DFT results

| Formula | Space group | System | Functional | Remark | Result |
|---|---|---|---|---|---|
| Cu | Fm-3m | Ni migration by the vacancy mechanism, path: the lowest for long-range travel, on Cu's site, paired with a vacancy of Cu | RPBE | a rival form or path lies close; the same calculation in PBEsol missed its lab check | migration volume ΔVm = ∂Em/∂P 1.9 Å³; minimum ∂Em/∂ε_biax over orientations, (111) plane, tensile strain positive -21 meV/%; maximum ∂Em/∂ε_biax over orientations, (111) plane, tensile strain positive -18 meV/%; lowest (signed) strain coefficient of the migration energy among orientations, under uniaxial tension along [100] -57 meV/%; maximum strain derivative of the migration barrier over orientations, uniaxial stress along [100] (tensile strain positive) 25 meV/% |
| InGaZnO4 | P2/m | Cr migration by the interstitial mechanism, with its cations ordered, path: the lowest for long-range travel along one line, charge +3 | HSE06 | depends on the cell's size; a rival form or path lies close; not checked against measurements | migration volume ΔVm = ∂Em/∂P -2.9 Å³ |
| CuAu-type InGaAs2 | - | Cl_i migration, an ordered alloy, path: the lowest for long-range travel within one plane, charge +1 | r2SCAN | a rival form or path lies close; not checked against measurements | migration volume ΔVm = ∂Em/∂P 2.5 Å³; slope of migration energy vs. tensile biaxial strain in the (001) plane -53 meV/%; lower limit over orientations of the change in hopping barrier per unit tensile strain, uniaxially stressed along [100] of the tetragonal cell -85 meV/%; (∂Em/∂ε)_max over orientations, uniaxial stress along [100] in the tetragonal setting, tension positive 33 meV/% |
| α-aluminium oxide | - | diffusion of the C_O-Vac_O complex, path: the lowest for long-range travel, charge 0 | HSE06 | a rival form or path lies close; not checked against measurements | migration volume ΔVm = ∂Em/∂P 3.9 Å³; slope of migration energy vs. tensile biaxial strain in the (001) plane -393 meV/%; lowest (signed) strain coefficient of the migration energy among orientations, under uniaxial tension along [100] -244 meV/%; maximum strain derivative of the migration barrier over orientations, uniaxial stress along [100] (tensile strain positive) -1 meV/% |
| HfZrO4 | Pc | B migration by the interstitial mechanism, an ordered alloy, path: the lowest for long-range travel along one line, charge -1 | HSE06 | a rival form or path lies close; not checked against measurements | migration volume ΔVm = ∂Em/∂P 2.7 Å³; slope of migration energy vs. tensile biaxial strain in the (001) plane 24 meV/%; dE_m/dε (uniaxial stress ∥ [100], tensile ε > 0) 52 meV/% |
| aluminum nitride | - | diffusion of the C_N-Vac_N complex, path: the lowest for long-range travel within one plane, charge +2 | r2SCAN | a rival form or path lies close; not checked against measurements | migration volume ΔVm = ∂Em/∂P 1.8 Å³; slope of migration energy vs. tensile biaxial strain in the (001) plane -39 meV/%; lowest (signed) strain coefficient of the migration energy among orientations, under uniaxial tension along [100] -34 meV/%; maximum strain derivative of the migration barrier over orientations, uniaxial stress along [100] (tensile strain positive) 11 meV/% |
| wurtzite GaN | P63mc | Ta migration by the interstitial mechanism, path: the lowest for long-range travel within one plane, charge +2 | HSE06 | a rival form or path lies close; not checked against measurements | migration volume ΔVm = ∂Em/∂P 1.6 Å³ |
| fcc Ir | Fm-3m | He migration by the interstitial mechanism, path: the lowest for long-range travel | RPBE | the same calculation in PBEsol missed its lab check | migration volume ΔVm = ∂Em/∂P 0.7 Å³; minimum ∂Em/∂ε_biax over orientations, (111) plane, tensile strain positive -131 meV/%; maximum ∂Em/∂ε_biax over orientations, (111) plane, tensile strain positive 88 meV/%; lowest (signed) strain coefficient of the migration energy among orientations, under uniaxial tension along [100] -16 meV/%; maximum strain derivative of the migration barrier over orientations, uniaxial stress along [100] (tensile strain positive) 13 meV/% |